clean Cu(111) vs. SiOCH modelled as methylated a-SiO₂ with 2.8 Si-CH₃/nm² and 1.4 OH/nm², initial uptake of bis(ethylcyclopentadienyl)ruthenium after the inhibitor ethanethiol (100 Pa; a layer with a one-molecule gap in each cell wherever it stays), precursor at 10 Pa | transition-state theory on r2SCAN+rVV10 (no better than guessing on published processes) (remark: this method missed its lab check on sticking probabilities; first steps on ideal surfaces, not a film's selectivity; one patch of a glass that a learned potential made; the limits are for a further step that takes 1 s or no time; the slab may have a lower form; this approach missed its lab check on selectivity) | lower limit of log10 of the uptake rate on Cu(111) over that on SiOCH (150 °C) 6.4 | upper limit of log10 of the uptake rate on Cu(111) over that on SiOCH (150 °C) 10.4
a-InGaZnO (In:Ga:Zn = 10:1:1), O atom (of a hydroxyl; neighbours In at 2.08 Å (which has 5 O), In at 2.13 Å (6 O); H at 0.970 Å; 0.97 Å from the defect) at interstitial H (charge +1; as a hydroxyl; nearest metals In at 2.5 Å, In at 2.7 Å, Ga at 2.7 Å, In at 2.8 Å and In at 2.9 Å) | r²SCAN (remark: not checked against measurements; a learned potential made the glass; includes a lasting rearrangement of the glass; without the cell's charged background, about 0.2 eV higher per unit of positive charge; with the core hole its sign may differ) | initial-state O 1s binding-energy shift (relative to its element's mean in the defect-free film) 0.61 eV | initial-state O 1s binding-energy shift (relative to the same atom without the defect) 1.02 eV
Be-substituted ZnO in the layered hexagonal phase, kept flat, with Be at 50% cation-site occupancy, stress-free, one quasi-random Zn24Be24O48 cell | LDA (remark: not checked against measurements) | lattice constant a 3.002 Å | lattice constant c 4.690 Å
a-InGaZnO (In:Ga:Zn = 2:1:3), metal with a share of the trapped electrons at an O vacancy (charge 0) | LAK ΔSCF on r2SCAN geometries (remark: not checked against measurements; a learned potential made the glass; some sites may ionize in a larger cell; some sites include a lasting rearrangement of the glass) | core-level In 3d binding-energy shift (relative to its element's mean in the defect-free film, mean over 8 sites where that is In) -0.49 eV | core-level In 3d binding-energy shift (relative to its element's mean in the defect-free film, lowest of 8 sites where that is In) -0.77 eV | core-level In 3d binding-energy shift (relative to its element's mean in the defect-free film, highest of 8 sites where that is In) -0.06 eV | scatter (1σ) of the core-level In 3d binding-energy shift (over 8 sites where that is In) 0.24 eV | core-level In 3d binding-energy shift (relative to its element's mean in the defect-free film, mean over the 3 sites where it's bonded to 3 O) -0.41 eV | core-level In 3d binding-energy shift (relative to its element's mean in the defect-free film, mean over the 3 sites where it's bonded to 5 O) -0.62 eV
nitrogen–sodium neutral-atom pair in isolation, lowest electronic state found, head-on collision, by centre-of-mass energy | scalar-relativistic CCSD(T) (remark: not checked against measurements) | distance of closest approach (at 1000 eV) 0.2772 Å | distance of closest approach (at 3000 eV) 0.1524 Å
amorphous ternary oxide containing indium and zinc in a mole ratio of 1 to 3, In atom (bonded to 5 O; 3.67 Å from the defect) at an O vacancy (charge +2; the missing O was bonded to 1 In and 3 Zn; nearest metals Zn at 2.0 Å, Zn at 2.3 Å, In at 2.6 Å, Zn at 2.7 Å and Zn at 3.3 Å) | r²SCAN (remark: not checked against measurements; a learned potential made the glass; without the cell's charged background, about 0.2 eV higher per unit of positive charge; with the core hole its sign may differ) | initial-state In 1s binding-energy shift (relative to its element's mean in the defect-free film) 0.15 eV | initial-state In 1s binding-energy shift (relative to the same atom without the defect) 0.09 eV
wurtzite-structure GaN containing 16.7 at.% zinc and 16.7 at.% silicon relative to total cations, (0001) film at -2% biaxial strain, one quasi-random Ga32Zn8Si8N48 cell | r2SCAN+rVV10 (remark: not checked against measurements) | electromechanical coupling kt² 0.6 %
methylated amorphous SiO₂ with 2.8 Si-CH₃/nm² and 1.4 OH/nm² (model of SiOCH), reaction OH* + triazole → C2H2N3* + H2O (triazole = 1,2,4-triazole), 1.45 nm² cell | rev-vdW-DF2//r2SCAN+rVV10 (remark: not checked against measurements; one patch of a glass that a learned potential made; the slab may have a lower form) | reaction energy (from the separated reactants to the adsorbed products) 0.27 eV | reaction energy (from the separated reactants to the separated products) 0.41 eV | desorption energy of the gaseous product 0.14 eV
gaseous IrMe(CO)2, name: dicarbonyl(methyl)iridium | PBE0-D3(BJ)//ωB97X-D3(BJ) (remark: not checked against measurements) | vertical ionization energy 8.69 eV | adiabatic ionization energy 8.12 eV | vertical electron affinity 1.34 eV | adiabatic electron affinity 1.67 eV | anion vertical detachment energy 2.01 eV
amorphous ternary oxide containing gallium and zinc in a mole ratio of 1 to 5, O atom (neighbours Zn at 1.98 Å (which has 4 O), Zn at 2.04 Å (3 O), Zn at 2.06 Å (4 O), Zn at 2.09 Å (4 O); 3.1 Å from the defect) at an O vacancy holding one H (charge 0; as H on metal; the missing O was bonded to 2 Ga and 1 Zn; nearest metals Ga at 1.9 Å, Ga at 2.0 Å, Ga at 2.5 Å, Zn at 2.5 Å and Zn at 3.1 Å) | HSE06 on r2SCAN geometries (remark: not checked against measurements; a learned potential made the glass; this form is never the stable one in HSE06) | isotropic ¹⁷O hyperfine coupling -93.0 MHz | principal ¹⁷O hyperfine value (smallest in size) -67.0 MHz | principal ¹⁷O hyperfine value (middle in size) -67.0 MHz | principal ¹⁷O hyperfine value (largest in size) -145 MHz
theta-Al2O3 (C2/m), F on O's site next to N on O's site, in its lowest form at each charge | HSE06 (remark: a charge isn't stable at this strain; not checked against measurements) | transition level above the valence band top at +2% biaxial strain in the (001) plane (0/-2) 6.362 eV
the gas-phase oxidative addition MoCp2 + Si2H6 → Mo(SiH3)2Cp2 | ωB97X-D3(BJ) | activation entropy at 298 K and 1 bar (from separated reactants, triplet path) -176.7 J/(mol K) | zero-point contribution to the activation enthalpy (from separated reactants, triplet path) 8.7 kJ/mol
(111) surface of iridium with 25% of its fcc hollows occupied by oxygen in a 2×2 superstructure, F atom (bonded to Si; one of 2 alike) of intact adsorbed SiF2, coverage 0.98 per nm² | r2SCAN ΔSCF on r2SCAN+rVV10 geometries (remark: its lab check passed, but had no case like this; a bond of the surface opens) | core-level F 1s binding energy (from the Fermi level, calibrated to one measured line) 684.76 eV
gas-phase electron-impact dissociative ionization SnClI + e⁻ → I⁺ + SnCl + 2e⁻ | PBE0-D3(BJ)//ωB97X-D3(BJ) (remark: not checked against measurements) | thermochemical threshold energy at 0 K 13.12 eV
reaction Ru(dmpd)* → Ru(CH3C(CH2)CC(CH2)CH3)* + H* on Ru(10-11), dmpd: 2,4-dimethylpentadienyl | harmonic transition-state theory on rev-vdW-DF2 (remark: this method missed its lab check on barriers) | log10 of the forward rate constant in s⁻¹ (200 °C) 6.4 | log10 of the forward rate constant in s⁻¹ (300 °C) 7.6 | log10 of the forward rate constant in s⁻¹ (400 °C) 8.5 | log10 of the backward rate constant in s⁻¹ (300 °C, per site at unit coverages) 4.2
a-InGaZnO (In:Ga:Zn = 3:2:1), In atom (bonded to 6 O; 3.67 Å from the defect) at an O vacancy holding one H (charge +1; as H on metal; the missing O was bonded to 2 In, 1 Ga and 1 Zn; nearest metals Ga at 1.9 Å, Zn at 2.5 Å, In at 2.7 Å, In at 3.1 Å and In at 3.6 Å) | LAK on r2SCAN geometries (remark: such values missed their lab check, which had only other elements; a learned potential made the glass) | quadrupole coupling C_Q of ¹¹⁵In 197 MHz
w-Al₀.₈₃Sc₀.₁₇N:In with In at 8.33% of cation sites, stress-free, one quasi-random Al36Sc8In4N48 cell | LDA (remark: not checked against measurements) | lattice constant a 3.192 Å | lattice constant c 5.028 Å
tetragonal LuOs₂Si₂ (I4/mmm) | r²SCAN (remark: not checked against measurements) | share of the projected density of states at the Fermi level (Si s orbitals) 2 % | share of the projected density of states at the Fermi level (Si p orbitals) 11 % | share of the projected density of states at the Fermi level (Si d orbitals) 1 %
InGaZnO4 (R3m) with Nb on 11.1% of the Ga sites (1.4×10²¹ cm⁻³), crystal with Ga and Zn in separate layers, periodic array of neutral dopants, at the undoped r2SCAN lattice, site symmetry m, no spin-orbit coupling | r²SCAN (remark: not checked against measurements; another form is close in energy, and other methods may prefer it) | Fermi level above the conduction band edge (undoped host with as many electrons in rigid bands) 1.338 eV | density of states at the Fermi level (undoped host with as many electrons in rigid bands) 2.1e+21 per eV per cm³
ZnEt2 adsorbed on W(110), with half a layer of O in threefold hollows (2×1), coverage 0.88 per nm², reacted: split into ZnC2H5 (on W) and C2H5 (on W), 1 Zn-C bond opened | r2SCAN+rVV10 (remark: not checked against measurements; other products may be lower) | reactive adsorption energy from the gas (negative if exothermic) -2.14 eV
the first intermediate in the aqueous cleavage of the Si-O bond of SiF3-OSiH3 (a cluster model of SiO2) by F⁻, 3 further explicit waters, etchant at 1 mol/L, associative path; at this point: adduct | ωB97M-V/SMD//B3LYP-D4 | Si-O Wiberg bond order (bond to the leaving group) 0.67 | intrinsic atomic orbital charge on the central Si 2.05 e | intrinsic atomic orbital charge on the leaving O -1.01 e
w-AlN with 6.25% O on the anion sublattice and 2.08% compensating vacancies on the cation sublattice, (0001) film at -3% biaxial strain, Al47N45O3 cell | PBEsol (remark: not checked against measurements) | longitudinal sound speed along c at open circuit 11.33 km/s
substitutional Ti at a top-layer Si site of Ni/Si-terminated NiSi(010), axes b < a < c | BEEF-vdW on rescaled rev-vdW-DF2 geometries (remark: the same calculation in rev-vdW-DF2 missed its lab check on pure metals) | substitution energy (Ti taken from solid Ti, Si returned to solid Si) 0.15 eV | segregation energy (from the like site 5.0 Å deep, negative if this site is favored) -0.58 eV
the gas-phase ion-pair formation e⁻ + CrO2Cl → CrOCl⁺ + O⁻ + e⁻ | ωB97M-V//ωB97X-D3(BJ) (remark: not checked against measurements; unsure, as CCSD(T) disagrees; a ground state's spin is unsure) | thermochemical threshold energy at 0 K 11.99 eV
an isolated pair of neutral Ag and Os atoms, lowest electronic state found, spin-unrestricted | scalar-relativistic r2SCAN (remark: spin-contaminated, so the true ground state's may differ) | net number of unpaired spins (0.6 Å apart) 1
gas-phase ion-pair formation e⁻ + dmamp → (CH3)2NCH2C(CH3)2⁺ (rearranged) + O⁻ + e⁻, parent molecule: 1-dimethylamino-2-methyl-2-propoxyl radical | ωB97M-V//ωB97X-D3(BJ) (remark: not checked against measurements) | thermochemical threshold energy at 0 K 7.90 eV
acetylacetonate (acac) adlayer on Mo(111), 1.55 nm² cell, acac: acetylacetonate | r2SCAN+rVV10//rev-vdW-DF2 (remark: not checked against measurements; lies above a mixture of thinner and denser layers in rev-vdW-DF2) | mean formation energy per adsorbate (1.3 per nm², against CH4(g), H2O(g) and H2(g)) 2.59 eV
gas-phase dissociative ionization e⁻ + NEtMe → CH3CH2NCH2⁺ + H + 2 e⁻, parent molecule: ethylmethylaminyl radical | ωB97M-V//ωB97X-D3(BJ) (remark: not checked against measurements) | thermochemical threshold energy at 0 K 10.31 eV
amorphous InGaZnO₄ with a low mass density of 4.75 g cm⁻³, In atom (bonded to 5 O; to 6 O without the defect; 2.94 Å from the defect) at interstitial H (charge -1; as a hydroxyl; nearest metals Zn at 2.4 Å, In at 2.7 Å, In at 2.8 Å, Zn at 2.9 Å and In at 2.9 Å) | r²SCAN (remark: not checked against measurements; a learned potential made the glass; metals trap two of the electrons, and in HSE06 such forms are almost never as stable as charge +1; includes a lasting rearrangement of the glass; without the cell's charged background, about 0.2 eV higher per unit of positive charge; with the core hole its sign may differ) | initial-state In 1s binding-energy shift (relative to its element's mean in the defect-free film) 0.10 eV | initial-state In 1s binding-energy shift (relative to the same atom without the defect) 0.48 eV
otherwise H-covered Si(001)-2×1, band of the antisymmetric stretch of H bonded to Ge and Si (one mode per cell) at the reacting site after the step Cl* + H* → HCl(g) (with both atoms from the first of two neighbouring top atoms that aren't dimerised (SiH-Cl and GeH-H); each site atom also has an outer H), 2.4 nm² cell | rev-vdW-DF2 (remark: not checked against measurements; the product may have lower forms) | infrared intensity (per cell, field normal to the surface) 6.4 km/mol
gas-phase dissociation TeMe(NCO) → Te(NCO) + CH3 | ωB97M-V//ωB97X-D3(BJ) (remark: not checked against measurements) | bond dissociation energy at 0 K 2.22 eV
the reaction SiH3N(CH3)2* → N(CH3)2* + SiH3* on Si-terminated ZrSi2(021) (axes c < a < b) | harmonic transition-state theory on RPBE//rev-vdW-DF2 (remark: the path may rise further; only an estimate, as no saddle converged; the reactant is unbound in this method, so this means little) | log10 of the forward rate constant in s⁻¹ (200 °C) 10.8 | log10 of the forward rate constant in s⁻¹ (300 °C) 11.2 | log10 of the forward rate constant in s⁻¹ (400 °C) 11.5